We ran LAK on r2SCAN geometries on an O atom (bonded to 1 Ga and 2 Zn; to 2 Ga and 1 Zn without the defect; 3.86 Å from the defect) at an O vacancy (charge 0; the missing O was bonded to 2 Ga and 1 Zn; nearest metals Ga at 1.6 Å, Ga at 1.7 Å, Zn at 2.6 Å, Ga at 3.0 Å and Ga at 3.3 Å) in amorphous Ga-Zn-O with Ga:Zn = 5:1 (remark: such values missed their lab check; a learned potential made the glass) and found that its oxygen-17 quadrupolar coupling C_Q is 3.99 MHz.